According to GGA-PBEsol, a (100) slab of monoclinic SbTeSe in #12 (t_film = 12.5 Å) has a surface energy of 0.18 J/m². According to HISS, a (100) slab of CaCl2-type PtO2 (t_film = 8.9 Å) (remark: doubtful: it includes the strain energy of another functional's geometry) has a surface energy of 2.53 J/m². According to GGA-PBEsol, the (100) surface of Li2PtF6 in P42/mnm (4.6 Å film) has a surface energy of 1.01 J/m². According to LDA, the (110) surface of NbVMn2 in P4/mmm (8.3 Å film) (remark: doubtful: it includes the strain energy of another functional's geometry) has a surface energy of 3.24 J/m². At the HSE level, the (100) surface of NaLiZnO2 in C2/m (10.5 Å film) shows a surface energy of 0.48 J/m². At the r²SCAN+rVV10 level, a (001) slab of monoclinic ZrSi2O6 in #15 (t_film = 5.1 Å) shows a surface energy of 1.76 J/m². At the HSEsol level, the (100) surface of Ti2TaNbN4 in I4/mmm (10.8 Å film) (remark: doubtful: it includes the strain energy of another functional's geometry) shows a surface energy of 1.51 J/m². According to SevenNet-l3i5 (machine-learned potential), a (0001) slab of hexagonal intermetallic Co2Sn3 in #194 (t_film = 6.3 Å) has a surface energy of 0.71 J/m². According to LDA, the (110) surface of Pb2Sn2S3Se in P4mm (5.9 Å film) (remark: doubtful: it includes the strain energy of another functional's geometry) has a surface energy of 0.19 J/m². According to r²SCAN, a (010) slab of monoclinic Ba3MoO6 (barium molybdenum oxide) in #12 (t_film = 9.1 Å) (remark: doubtful: the cells may differ in a second way, such as a distortion that only some of them made, so their differences needn't come from the stated change) has a surface energy of 0.87 J/m². According to PET-MAD-S 1.6 (machine-learned potential), a (10-10) slab of rhombohedral intermetallic Ca4Zn3Sn in #166 (t_film = 6.0 Å) has a surface energy of 0.78 J/m². According to LDA, the (11-20) surface of Hf2ZnN in R-3m (6.4 Å film) (remark: doubtful: it includes the strain energy of another functional's geometry) has a surface energy of 2.61 J/m². At the r²SCAN level, a (110) slab of orthorhombic Si2CGe in #42 (t_film = 6.5 Å) shows a surface energy of 1.25 J/m². According to LDA, a (11-20) slab of rhombohedral Al5P2As2Sb in #160 (t_film = 6.0 Å) (remark: doubtful: it includes the strain energy of another functional's geometry) has a surface energy of 0.92 J/m². At the r²SCAN+D3(BJ) level, a (10-10) slab of trigonal intermetallic MgSc3In2 in #164 (t_film = 12.9 Å) shows a surface energy of 1.50 J/m². At the r²SCAN level, a (10-10) slab of trigonal intermetallic MnNi3Ga2 in #164 (t_film = 3.5 Å) shows a surface energy of 1.86 J/m².